Simulation summary

* phosphorus substituted for silicon at the (131) twin boundary in C54-structured TiSi₂, on the Si site 0.4 Å from the boundary plane, 1 solute atom per 0.73 nm², a < b < c setting: r2SCAN (remark: not checked against measurements) segregation energy relative to a substitutional site in bulk TiSi₂ (negative = favorable segregation) -0.09 eV